(111) L12 Au3Ni surface, 6.9 Å film | GGA-PBE (remark: doubtful: it includes the strain energy of another functional's geometry) | surface energy γ 0.8 J/m2